At the r2SCAN level, orthorhombic Pb5Zr2Ti3O15 (Cmm2) shows a bulk modulus of 102 GPa.
At the r2SCAN level, brannerite-type MgV2O6 (C2/m) (temperature: 300) shows a lattice thermal conductivity in its best direction at 300 K by the Boltzmann equation in r2SCAN of 7.02 W/(m K), a mean lattice thermal conductivity with one isotope of each element at 300 K by the Boltzmann equation in r2SCAN of 5.19 W/(m K), a share of the heat-carrying phonons' scattering that is by four-phonon collisions at 300 K by the Boltzmann equation in r2SCAN of 9.0 %, a free path beyond which half of the heat is carried at 300 K by the Boltzmann equation in r2SCAN of 6.4 nm, a lattice thermal conductivity along a at 300 K by the Boltzmann equation in r2SCAN of 4.56 W/(m K) and a lattice thermal conductivity along b at 300 K by the Boltzmann equation in r2SCAN of 7.02 W/(m K).